Simulation summary

When AlB3N4 in P-43m is calculated with DFT (LDA), the energy of mixing from BN and AlN in the F-43m structure is 290.0 meV/atom.

We ran DFT (PBE) on AlBN2 in P-4m2 (remark: doubtful: the cell and its end members may not have kept one structure) and found that its energy of mixing from BN and AlN in the F-43m structure is 335.8 meV/atom.